DFT results

DFT (PBE) gives AsBiCaZn2 (P3m1) a lattice constant a of 4.397 Å and a lattice constant c of 7.365 Å.

DFT (PBEsol) predicts that ordered Hf0.5Ti0.5O2 (C2/m) has a lattice constant a of 10.78 Å, a lattice constant b of 3.907 Å and a lattice constant c of 7.688 Å.

GFN1-xTB (tight binding) gives ordered Sn0.5Ge0.25Si0.25 (R3m) a shear modulus (Hill average) of 23.03 GPa, a Young's modulus (Hill average) of 61.99 GPa, an elastic constant C11 of 102.3 GPa, an elastic constant C12 of 53.67 GPa, an elastic constant C13 of 46.44 GPa and an elastic constant C33 of 106.6 GPa.

DFT (LDA) predicts that AgW2 (P-3m1) has a density of states within about 0.2 eV of the Fermi level of 0.790 states/eV per atom and a mean Fermi velocity of 4.212 10⁵ m/s.

WC predicts that β-tin elemental silicon(110) surface (I4_1/amd) (slab thickness = 16.9 Å) has a work function of 4.78 eV. Experiment gives Si (Fd-3m) a work function of 4.7 eV (single crystal, (110) face, clean reconstructed surface).

DFT (PBEsol) gives dihafnium sulfide (P6_3/mmc) a formation energy of -1.12 eV per atom.

PBE0@PBE predicts that a 2D sheet of LiSbSe2 has a theoretical widest gap near the Fermi level of 0.559 eV and a theoretical gap between filled and empty levels of 0.559 eV.

PBE+D3(BJ) predicts that cesium strontium chloride (Cmcm) has a hole mass (harmonic mean over directions) of 1.772 m_e.

revPBE gives GeHfN8Si2Sn2 (Pm) (remark: doubtful: it includes the strain energy of another functional's geometry) a formation energy of -0.21 eV per atom.

DFT (PBE) gives a barium-on-strontium substitution (6-fold site) in HPSr2 (P3m1) (sublattice concentration 1/18) (remark: doubtful: it includes the strain energy of another functional's geometry) a substitution energy of -0.08 eV.

DFT (r2SCAN) predicts that ordered In0.5Al0.5P(11-20) surface (P3m1) (slab thickness = 6.0 Å) has a surface energy of 0.80 J/m².

r2SCAN+rVV10 predicts that a neutral tin-on-selenium antisite defect in CdI2-type stannic selenide (selenium-rich, 27 atoms/cell) (remark: doubtful: it includes the strain energy of another functional's geometry) has a formation energy of 3.64 eV.